- Rb5PtAs2 in P63/mmc: r²SCAN+rVV10 logarithmic volume derivative of the magnetic moment 0.30, incompressibility K 18.4 GPa